First-principles data

## Si₃N₄ (amorphous, rearranged, with NH₂ and NH), one impact of a neutral 25 eV H atom, perpendicular impact, aimed 1.12 Å laterally from a N atom lying 4.2 Å beneath the top and 0.41 Å from a Si atom 5.2 Å beneath the top, 0 K slab
r²SCAN molecular dynamics results
remark: one trajectory, not a mean; a learned potential made the glass
minimum projectile–H separation during the impact: 1.54 Å
minimum projectile–N separation during the impact: 0.83 Å
minimum projectile–Si separation during the impact: 0.78 Å
largest recoil energy imparted to any one silicon atom of the target: 1.75 eV
largest recoil energy imparted to any one nitrogen atom of the target: 0.45 eV
largest recoil energy imparted to any one hydrogen atom of the target: 0.16 eV